Calculated properties

r2SCAN+rVV10 run on MgZnSe2 [P-4m2], P on Zn's site, an ordered alloy finished: Q_Bader(P), q = +3 = 0.58 e, Q_Bader(P), q = +2 = 0.51 e, Q_Bader(P), q = +1 = 0.50 e, Q_Bader(P), q = 0 = 0.20 e, Q_Bader(P), q = -1 = -0.16 e, Q_Bader(P), q = -2 = -0.68 e